Calculated properties

VO$_2$(R), initially in the rutile phase
functional: GGA-PBEsol
remark: doubtful: it includes the strain energy of another functional's geometry
formation enthalpy: -2.44 eV atom⁻¹
observed: formation enthalpy = -713 kJ/mol (tetragonal)

Ga$_4$PAs$_3$ [Pc, No. 7]
functional: r²SCAN+rVV10
formation enthalpy: -0.45 eV atom⁻¹

Mg$_2$SbS$_2$ [P6$_3$/mmc, No. 194]
functional: PBE+D3(BJ)
formation enthalpy: -0.60 eV atom⁻¹

NaCdP [P63mc]
functional: PET-OMAD-S+D3(BJ) (machine-learned potential)
formation enthalpy: -0.20 eV atom⁻¹

MoSn$_2$ intermetallic [P6$_2$22, No. 180]
functional: r²SCAN
formation enthalpy: 0.22 eV atom⁻¹

InGaSbAs [Pmm2, No. 25]
functional: PET-OMat-S (machine-learned potential)
formation enthalpy: -0.17 eV atom⁻¹

Ca$_2$TiTaO$_6$ (calcium titanium tantalum oxide) [P4/mmm, No. 123]
functional: LAK
remark: doubtful: it includes the strain energy of another functional's geometry
formation enthalpy: -3.30 eV atom⁻¹

Ru$_2$PtNiAl$_4$ intermetallic [P4/mmm, No. 123]
functional: MACE-MPA-0 (machine-learned potential)
formation enthalpy: -0.80 eV atom⁻¹

Al$_2$AsSb [R3m, No. 160]
functional: PET-OMat-S (machine-learned potential)
formation enthalpy: -0.28 eV atom⁻¹

SnGeTe$_4$ [Cmc2$_1$, No. 36]
functional: LDA
formation enthalpy: -0.07 eV atom⁻¹

PbCa2F6 [P-3m1]
functional: GGA-PBE
formation enthalpy: -3.55 eV atom⁻¹

EuLa$_4$Zn$_2$Bi intermetallic [I4/mcm, No. 140]
functional: PBE+U
formation enthalpy: -0.42 eV atom⁻¹

La$_3$YAl$_4$O$_{12}$ (lanthanum yttrium aluminum oxide) [Im$\bar{3}$m, No. 229]
functional: SCAN
remark: doubtful: it includes the strain energy of another functional's geometry
formation enthalpy: -3.70 eV atom⁻¹

AlB$_7$N$_6$Sb$_2$ [Pm, No. 6]
functional: PBE+D3(BJ)
formation enthalpy: -0.48 eV atom⁻¹

ZrSi3O8 [R3m]
functional: GGA-PBE
formation enthalpy: -2.86 eV atom⁻¹

Cd$_7$SSe$_6$ [Imm2, No. 44]
functional: PBE+D3(BJ)
formation enthalpy: -0.56 eV atom⁻¹